Simulation summary

[DFT-r2SCAN] Al5Mn2Zr (I4/mmm): unsigned quadrupole coupling constant (QCC) of Mn = 22.3 MHz, max. NQR freq. (Mn) = 6.68 MHz